- solid Fe(C5H4Cl)(C5H5) (C5H4Cl has SMILES Clc1cc[cH-]c1), molecular crystal, P21/c, Z = 8 (primitive cell), ordered model of the disordered structure: r²SCAN+rVV10//rev-vdW-DF2 (remark: the same calculation in rev-vdW-DF2 missed its lab check on differences between like compounds) magnitude of the static lattice energy (vibrations neglected) 89.4 kJ mol⁻¹, subl. enthalpy (298 K, ΔE<sub>static</sub> − 2RT approximation) 84.4 kJ mol⁻¹